| formula | space group | case | functional | remark | result |
|---|---|---|---|---|---|
| HI2Rb | I4/mcm | - | PBEsol | - | average high-frequency dielectric constant 3.496; polarization-averaged long-wavelength refractive index 1.870; signed birefringence (nε − nω) -0.284 |
| Pb4SSe4Zn | R3m | - | PBEsol | doubtful | average high-frequency dielectric constant 8.513; polarization-averaged long-wavelength refractive index 2.918 |
| Cs2TaOBrCl4 | I4mm | - | LDA | - | average high-frequency dielectric constant 2.963; polarization-averaged long-wavelength refractive index 1.721; signed birefringence (nε − nω) -0.045 |
| ordered Na0.5Li0.5NbO2 | P-6m2 | superlattice, 2/2 stacking | PBEsol | - | average high-frequency dielectric constant 8.253; κl,avg (300 K) 18.84 W/(m K); κL perpendicular to c at 300 K 26.09 W/(m K); c-axis phonon thermal conductivity κph at T = 300 K 4.332 W/(m K); direction-averaged lattice contribution to the thermal conductivity at 300 K with every element isotopically pure 19.00 W/(m K); polarization-averaged long-wavelength refractive index 2.873 |